First-principles data

Within PET-MAD-S 1.6 (machine-learned potential), HfZr2Ag in P4/mmm (remark: without LO-TO splitting) is found to have a top zone-centre optical mode of 160 cm⁻¹.

C₁₀H₁₀F₂CdN₆O₂ in P1̄, No. 2 was studied in rVV10 (remark: without LO-TO splitting), where its top zone-centre optical mode equals 3535 cm⁻¹.

AuAgCl₅ in C2/m, No. 12 was studied in SevenNet-0 (machine-learned potential) (remark: doubtful: it relaxed to a cell whose proportions differ from the given one's by over 8%; without LO-TO splitting), where its top zone-centre optical mode equals 319 cm⁻¹.

Mn₂PtPd in Pmmm, No. 47 was studied in PET-OMat-S (machine-learned potential) (remark: not the ground state; without LO-TO splitting), where its top zone-centre optical mode equals 238 cm⁻¹.

In₄NPAs₂ in P3m1, No. 156 was studied in GFN1-xTB (tight binding) (remark: without LO-TO splitting), where its top zone-centre optical mode equals 441 cm⁻¹.

Fe₅CoPt₆ in Immm, No. 71 was studied in PET-OMat-S (machine-learned potential) (remark: without LO-TO splitting), where its top zone-centre optical mode equals 241 cm⁻¹.

Ti₃In₅ in Cmmm, No. 65 was studied in MACE-MPA-0 (machine-learned potential) (remark: without LO-TO splitting), where its top zone-centre optical mode equals 186 cm⁻¹.

Within N12, Hf₂AlC MAX phase in P6₃/mmc, No. 194 (remark: without LO-TO splitting) is found to have a top zone-centre optical mode of 641 cm⁻¹.

Fe3Co3Ni in I4mm was studied in SevenNet-l3i5 (machine-learned potential) (remark: doubtful: it relaxed to a cell whose proportions differ from the given one's by over 8%; without LO-TO splitting), where its top zone-centre optical mode equals 394 cm⁻¹.

Within PBEsol, Na3CrH6 in C2/m (remark: without LO-TO splitting) is found to have a top zone-centre optical mode of 1673 cm⁻¹.

Within PET-OMat-S (machine-learned potential), Na₅LiSbAs in R3m, No. 160 (remark: without LO-TO splitting) is found to have a top zone-centre optical mode of 490 cm⁻¹.

Within SevenNet-l3i5 (machine-learned potential), Na₄WO₅ in I4, No. 79 (remark: without LO-TO splitting) is found to have a top zone-centre optical mode of 754 cm⁻¹.

Ba₄Zn₃Al in Pmm2, No. 25 was studied in PET-OMAD-S (machine-learned potential) (remark: without LO-TO splitting), where its top zone-centre optical mode equals 294 cm⁻¹.

ZnPb₄Se₄Te in I4mm, No. 107 was studied in PET-OMat-S (machine-learned potential) (remark: without LO-TO splitting), where its top zone-centre optical mode equals 207 cm⁻¹.

Within PBEsol, Pd₅Mg in C2/m, No. 12 (remark: without LO-TO splitting) is found to have a top zone-centre optical mode of 276 cm⁻¹.

Within r²SCAN, YCdAsO in P4/nmm, No. 129 (remark: without LO-TO splitting) is found to have a top zone-centre optical mode of 458 cm⁻¹.

C₆H₄Br₂O₂Se in Pc, No. 7 (at 2 GPa) was studied in rVV10 (remark: without LO-TO splitting), where its top zone-centre optical mode equals 3080 cm⁻¹.

Within PET-OMat-S (machine-learned potential), MgZn₅Se₂Te₄ in P3m1, No. 156 (remark: without LO-TO splitting) is found to have a top zone-centre optical mode of 293 cm⁻¹.

Within PET-OMAD-S (machine-learned potential), Zr₇Mo in P4/mmm, No. 123 (remark: without LO-TO splitting) is found to have a top zone-centre optical mode of 186 cm⁻¹.

Within r²SCAN, Re₃Si in Fm3̄m, No. 225 (remark: without LO-TO splitting) is found to have a top zone-centre optical mode of 249 cm⁻¹.

NaHTe in P4/nmm was studied in SevenNet-l3i5+D3(BJ) (machine-learned potential) (remark: without LO-TO splitting), where its top zone-centre optical mode equals 2150 cm⁻¹.

Within MACE-MPA-0 (machine-learned potential), Ti3Ni2Cu in P-3m1 (remark: without LO-TO splitting) is found to have a top zone-centre optical mode of 234 cm⁻¹.

CoRhAs2 in P-3m1 was studied in PET-OMat-S (machine-learned potential) (remark: without LO-TO splitting), where its top zone-centre optical mode equals 266 cm⁻¹.

Within PET-OMat-S (machine-learned potential), LaPt₂Ga₂ in P4/nmm, No. 129 (remark: without LO-TO splitting) is found to have a top zone-centre optical mode of 219 cm⁻¹.

PbBeZn₂Se₄ in P3m1, No. 156 was studied in MACE-MPA-0 (machine-learned potential) (remark: without LO-TO splitting), where its top zone-centre optical mode equals 448 cm⁻¹.

NbNi₃ in R3̄m, No. 166 was studied in SevenNet-l3i5 (machine-learned potential) (remark: without LO-TO splitting), where its top zone-centre optical mode equals 268 cm⁻¹.

TiNi₆Ge in P4/mmm, No. 123 was studied in PBEsol (remark: without LO-TO splitting), where its top zone-centre optical mode equals 293 cm⁻¹.

Ni₂CuS₆ in C2/m, No. 12 was studied in rVV10 (remark: without LO-TO splitting), where its top zone-centre optical mode equals 442 cm⁻¹.

V₅WFe₄ in P4/mmm, No. 123 was studied in rVV10 (remark: without LO-TO splitting), where its top zone-centre optical mode equals 320 cm⁻¹.

Within SevenNet-0 (machine-learned potential), Co₃GeO₄ in I4̄2m, No. 121 (remark: without LO-TO splitting) is found to have a top zone-centre optical mode of 525 cm⁻¹.

Within LDA, U₂OsC₂ in I4/mmm, No. 139 ((001) plane strained biaxially by +3.6%) (remark: without LO-TO splitting) is found to have a top zone-centre optical mode of 684 cm⁻¹.

Ca₂NiPtO₆ in P3̄m1, No. 164 was studied in CHGNet 0.3.0+D3(BJ) (machine-learned potential) (remark: without LO-TO splitting), where its top zone-centre optical mode equals 709 cm⁻¹.